Calculated properties

When BaCrPuN4 (P-1) is calculated with r2SCAN shifted to the HSE06 gap, the refractive index at long wavelengths is 2.70, the electronic permittivity is 7.30, the refractive index at 589 nm is 3.14, the birefringence at long wavelengths is 0.472, the birefringence at 589 nm is 0.896 and the onset of direct absorption at 1 per μm is 1.98 eV. We ran DFT-r2SCAN on V6IrAu (Pm-3) and found that its volume is 14 Å³/atom.